{"formula": "MgCdTeSe", "sg": "P4mm", "case": "2:2 superlattice", "xc": "PET-OMAD-S (machine-learned potential)", "enthalpy of formation [eV atom⁻¹]": -0.67}
{"formula": "Fe3AlSiGe", "sg": "Pmma", "case": "2 + 2 superlattice", "xc": "PBEsol", "mean atomic volume [A^3/atom]": 11.1}
{"formula": "Mo2NiPt", "sg": "P2/m", "case": "2:2 superlattice", "xc": "r2SCAN", "density of states N(E) averaged over approximately EF ± 0.4 eV [states/eV per atom]": 0.724}
{"formula": "TiNi2SiGe", "sg": "P4/mmm", "case": "2 + 2 superlattice", "xc": "PBEsol", "mean atomic volume [A^3/atom]": 13.1}
{"formula": "TaCo4Cu", "sg": "F-43m", "xc": "r2SCAN", "a [angstrom]": 6.614, "density [g cm⁻³]": 11.02, "mean nearest-neighbor separation [angstrom]": 2.471, "Ta–neighbour distance averaged over the 16 closest atoms [angstrom]": 2.772}
{"formula": "TiRhNi4", "sg": "F-43m", "xc": "WC", "mean atomic volume [A^3/atom]": 11.8}
{"formula": "ScBi", "sg": "P63/mmc", "xc": "MACE-MPA-0 (machine-learned potential)", "enthalpy of formation [eV atom⁻¹]": -0.68}
{"formula": "Nb6AlSb", "sg": "Pm-3", "case": "1:1 superlattice", "xc": "MS2", "density of states N(E) averaged over approximately EF ± 0.4 eV [states/eV per atom]": 1.080}
{"formula": "TiNbCo2Cu2", "sg": "P-3m1", "xc": "BEEF-vdW", "density of states N(E) averaged over approximately EF ± 0.4 eV [states/eV per atom]": 1.029}
{"formula": "FePtNi", "sg": "P-6m2", "xc": "PBEsol", "mean atomic volume [A^3/atom]": 12.5}
{"formula": "TiIr5", "sg": "Cmmm", "xc": "SevenNet-0 (machine-learned potential)", "K0 [GPa]": 287}
{"formula": "TaMoIr4Co2", "sg": "C2", "case": "2:2 superlattice", "xc": "PBEsol", "enthalpy of formation [eV atom⁻¹]": -0.40}